Computed values

Q: What does DFT (r2SCAN) give for the (101) surface of Pt5AgSi (P4/mmm) (ending in half a plane of Pt over Pt and AgSi)?
A: The E<sub>vac</sub> − E<sub>F</sub> is 5.09 eV.